Computed values

| Compound | Space group | Case | Functional | Remark | Result |
|---|---|---|---|---|---|
| Ta | Im-3m | Rh on Ta's site at the top of the slip by 1/2[1-11] on (110) | r²SCAN | - | rhodium Bader net charge at the nearest site to the fault plane -1.50 e; nearest-neighbour distance of Rh at the site closest to the fault plane 2.72 Å; QTAIM charge of Rh at a site remote from the fault -1.48 e; nearest-neighbor distance of Rh far from the fault 2.827 Å; relaxation volume Ω$_{rel}$ in the bulk-like region distant from the fault -5.4 Å^3 |
| one Rh atom on free-standing graphene with a single C vacancy under 4% biaxial tensile strain | - | at its adsorption site | r2SCAN+rVV10 | - | net atomic charge of Rh from Bader analysis 0.48 e; Hirshfeld-partitioned spin magnetization on Rh 0.28 μB; spin moment of the whole cell (N↑ − N↓) 1 μB; shortest Rh–C interatomic distance 1.89 Å |
| Rh adatom on a free-standing h-BN monolayer with a 21.8° 5-7 grain boundary with N-N bonds | - | landing site when arriving from above | r2SCAN+rVV10 | - | net atomic charge of Rh from Bader analysis 0.08 e; Hirshfeld-partitioned spin magnetization on Rh 0.93 μB; spin moment of the whole cell (N↑ − N↓) 1 μB; shortest Rh–B interatomic distance 2.10 Å; shortest Rh–N interatomic distance 2.29 Å |
| Rh atom dissolved interstitially in amorphous Ta$_{50}$Si$_{20}$N$_{30}$ | - | optimized from starting points in the largest free-volume pockets, avg. over sites | r²SCAN | a learned potential made the glass | Bader charge of Rh at the transition state of the easiest hop -1.08 e; volume assigned to rhodium by Bader partitioning at the transition state of the lowest-activation-energy hop 19.0 Å^3; atomic magnetic moment of Rh at the saddle of the minimum-barrier hop 0.0 μB; closest-atom distance from Rh at the transition state of the lowest-barrier diffusion hop 2.20 Å |
| an extra Rh atom in amorphous TiSi | - | relaxed from the largest voids, mean over sites | r²SCAN | a learned potential made the glass | Bader charge of Rh at the transition state of the easiest hop -1.43 e; volume assigned to rhodium by Bader partitioning at the transition state of the lowest-activation-energy hop 20.2 Å^3; atomic magnetic moment of Rh at the saddle of the minimum-barrier hop 0.0 μB; closest-atom distance from Rh at the transition state of the lowest-barrier diffusion hop 2.32 Å |
| Rh atom dissolved interstitially in amorphous HfO$_{2}$ | - | defect charge +1, energetically preferred site of each cell, arithmetic mean over cells | r²SCAN | a learned potential made the glass | net atomic charge of Rh from Bader analysis 0.53 e; spin moment of the whole cell (N↑ − N↓) 0 μB |
| bare Rh(111) surface | - | surface Rh atom (bonded to 9 Rh, and to C of the adsorbate; 0.1 Å above the adsorbate-free surface's top heavy atom; one of 3 alike) beside intact adsorbed CO, adsorption density 1.01 nm⁻² | r2SCAN on r2SCAN+rVV10 geometries | - | net Bader charge of the rhodium atom in the ground state 0.04 e; Rh Bader charge (core-hole state, incl. hole charge) -0.08 e |
| Rh atom dissolved interstitially in amorphous Al$_{2}$O$_{3}$ | - | defect charge -1, energetically preferred site of each cell, arithmetic mean over cells | r²SCAN | a learned potential made the glass | net atomic charge of Rh from Bader analysis -0.84 e; spin moment of the whole cell (N↑ − N↓) 0 μB |
| an extra Rh atom in hydrogenated amorphous silicon carbonitride (SiCN:H) with 39% H | - | charge +1, mean over cells' lowest sites | r²SCAN | the glass is a bond-switching model | net atomic charge of Rh from Bader analysis -0.24 e; spin moment of the whole cell (N↑ − N↓) 0 μB |
| Rh substituted at the Mo position in non-crystalline Mo$_{2}$C | - | mean across local environments, one per site | r²SCAN | a learned potential made the glass | net atomic charge of Rh from Bader analysis -0.52 e; atomic volume of Rh from Bader analysis 15.8 Å^3; magnetic moment of Rh 0.0 μB; first-neighbour distance of the Rh atom 2.18 Å |
| one Rh atom on free-standing monolayer 1T-HfS2 with two S vacancies, one in each face and as close as they can be | - | where it lands | r2SCAN+rVV10 | - | net atomic charge of Rh from Bader analysis -1.06 e; shortest Rh–Hf interatomic distance 2.53 Å |
| Cu | Fm-3m | substitutional Rh, 108-atom host supercell | r²SCAN | - | q$_{Bader}$(Rh) -0.43 e; d$_{min}$(Rh-Cu) 2.56 Å; offset Δr(Rh) from the lattice site 0.00 Å; number of nearest neighbors of the Rh atom 12; relaxation volume 3.2 Å^3; mean diagonal elastic dipole component (P$_{11}$ + P$_{22}$ + P$_{33}$)/3 3.2 eV |